DFT results

[HSE06] 4H-SiC, Co interstitial, 4H polytype, charge +1, spin 1, about C3v symmetry, nucleus: C with 4 Si at 1.89 to 1.95 Å and 1 Co at 2.29 Å, 2.29 Å from the atom with the most spin, mean of 3 alike: principal ¹³C hyperfine value (smallest in size) = 17.7 MHz, principal ¹³C hyperfine value (middle in size) = 17.8 MHz, principal ¹³C hyperfine value (largest in size) = 27.2 MHz, core-polarization part of the isotropic ¹³C hyperfine coupling = -1.64 MHz